DFT results

At the rev-vdW-DF2 with HSE06 band edges level, the point defect Bi_In in cubic ordered In0.25Al0.75As (No. 215) (an ordered alloy, with the pure elements as reservoirs) (remark: not checked against measurements) shows a formation energy with the Fermi level at midgap of 1.82 eV and a stable charge state q at midgap EF of 0.00 e.
According to rev-vdW-DF2 with HSE06 band edges, the point defect Pt_Cd in cubic ordered Mg0.75Cd0.25Te (No. 215) (an ordered alloy, with the pure elements as reservoirs) (remark: not checked against measurements) has a formation energy with the Fermi level at midgap of 2.44 eV and a stable charge state q at midgap EF of 0.00 e.
According to hybrid DFT (HSE06), the point defect Ag_Al in zinc-blende AlSb (with the pure elements as reservoirs) (remark: not checked against measurements) has a formation energy with the Fermi level at midgap of 1.58 eV, a stable charge state q at midgap EF of -2 e, an energy of formation for net charge 0 with the electron chemical potential at the VBM of 2.19 eV, an energy of formation for net charge -1 with the electron chemical potential at the VBM of 2.57 eV and an energy of formation for net charge -2 with the electron chemical potential at the VBM of 3.33 eV.
At the rev-vdW-DF2 with HSE06 band edges level, the point defect Al_Sb in monoclinic BiSbTe3 (No. 10) (an ordered alloy, with the pure elements as reservoirs) (remark: an unsure finite-size correction; not checked against measurements) shows a formation energy with the Fermi level at midgap of -0.45 eV and a stable charge state q at midgap EF of 0.00 e.
At the hybrid DFT (HSE06) level, the point defect Pt_i in rhombohedral ordered PbZr0.5Ti0.5O3 (No. 160) (with the pure elements as reservoirs) (remark: a lower state may be missing; a hybrid suits this metal reservoir poorly; not checked against measurements) shows a formation energy with the Fermi level at midgap of 2.42 eV, a stable charge state q at midgap EF of 2 e, an energy of formation for net charge +4 with the electron chemical potential at the VBM of -3.74 eV, an energy of formation for net charge +3 with the electron chemical potential at the VBM of -2.63 eV and an energy of formation for net charge +2 with the electron chemical potential at the VBM of -1.49 eV.
At the rev-vdW-DF2 with HSE06 band edges level, interstitial Ar in wurtzite CdSe (P63mc) (with the pure elements as reservoirs) (remark: a lower state may be missing; not checked against measurements) shows a formation energy with the Fermi level at midgap of 1.71 eV and a stable charge state q at midgap EF of 0.00 e.
At the rev-vdW-DF2 with HSE06 band edges level, interstitial Mn in zinc-blende InSb (F-43m) (with the pure elements as reservoirs) (remark: an unsure finite-size correction; a lower state may be missing; not checked against measurements) shows a formation energy with the Fermi level at midgap of 1.18 eV and a stable charge state q at midgap EF of 2 e.
According to r2SCAN with HSE06 band edges, the point defect Ce_Al in monoclinic Al3YN4 (No. 8) (an ordered alloy, on the 2a site with 4 N neighbours at a mean 1.96 Å, with the pure elements as reservoirs) (remark: not converged with the cell's size; not checked against measurements) has a formation energy with the Fermi level at midgap of 0.42 eV and a stable charge state q at midgap EF of 1 e.
At the rev-vdW-DF2 with HSE06 band edges level, the point defect Co_i in tetragonal ordered In0.5Al0.5P (No. 115) (with the pure elements as reservoirs) (remark: a lower state may be missing; not checked against measurements) shows a formation energy with the Fermi level at midgap of 1.99 eV and a stable charge state q at midgap EF of 0.00 e.
According to hybrid DFT (HSE06), the point defect Pd_i in zinc-blende CdTe (No. 216) (with the pure elements as reservoirs) (remark: a lower state may be missing; a hybrid suits this metal reservoir poorly; not checked against measurements) has a formation energy with the Fermi level at midgap of 0.37 eV, a stable charge state q at midgap EF of 0.00 e, an energy of formation for net charge +1 with the electron chemical potential at the VBM of 0.13 eV and an energy of formation for net charge 0 with the electron chemical potential at the VBM of 0.37 eV.
According to rev-vdW-DF2 with HSE06 band edges, the point defect Si_N in monoclinic Al7BN8 (No. 8) (an ordered alloy, on the 2a site with 1 B + 3 Al neighbours at a mean 1.83 Å, with the pure elements as reservoirs) (remark: not checked against measurements) has a formation energy with the Fermi level at midgap of 8.07 eV and a stable charge state q at midgap EF of 0.00 e.
According to hybrid DFT (HSE06), In on Mg's site in MgZnSe2 (P-4m2) (an ordered alloy, with the pure elements as reservoirs) (remark: a lower state may be missing; not checked against measurements) has a formation energy with the Fermi level at midgap of 1.39 eV, a stable charge state q at midgap EF of 1 e and an energy of formation for net charge +1 with the electron chemical potential at the VBM of -0.08 eV.
At the rev-vdW-DF2 with HSE06 band edges level, the point defect B_In in cubic ordered In0.25Al0.75P (No. 215) (an ordered alloy, with the pure elements as reservoirs) (remark: not checked against measurements) shows a formation energy with the Fermi level at midgap of 0.76 eV and a stable charge state q at midgap EF of 0.00 e.
According to hybrid DFT (HSE06), the point defect Re_Ga in cubic ordered Ga0.25Al0.75P (No. 215) (an ordered alloy, with the pure elements as reservoirs) (remark: a hybrid suits this metal reservoir poorly; not checked against measurements) has a formation energy with the Fermi level at midgap of 3.10 eV, a stable charge state q at midgap EF of 0.00 e, an energy of formation for net charge +2 with the electron chemical potential at the VBM of 1.98 eV, an energy of formation for net charge +1 with the electron chemical potential at the VBM of 2.23 eV, an energy of formation for net charge 0 with the electron chemical potential at the VBM of 3.10 eV and an energy of formation for net charge -1 with the electron chemical potential at the VBM of 5.22 eV.
According to hybrid DFT (HSE06), the point defect Pd_Ge in triclinic ordered GeSe0.25S0.75 (No. 2) (an ordered alloy, on the 2i site with 2 S + 1 Se neighbours at a mean 2.48 Å, with the pure elements as reservoirs) (remark: a hybrid suits this metal reservoir poorly; not checked against measurements) has a formation energy with the Fermi level at midgap of 0.11 eV, a stable charge state q at midgap EF of -1 e, an energy of formation for net charge 0 with the electron chemical potential at the VBM of 0.25 eV, an energy of formation for net charge -1 with the electron chemical potential at the VBM of 0.93 eV and an energy of formation for net charge -2 with the electron chemical potential at the VBM of 1.88 eV.
At the hybrid DFT (HSE06) level, the point defect Bi_B in zinc-blende BN (with the pure elements as reservoirs) (remark: not converged with the cell's size; not checked against measurements) shows a formation energy with the Fermi level at midgap of 17.20 eV, a stable charge state q at midgap EF of 1 e, an energy of formation for net charge +1 with the electron chemical potential at the VBM of 14.30 eV and an energy of formation for net charge 0 with the electron chemical potential at the VBM of 18.26 eV.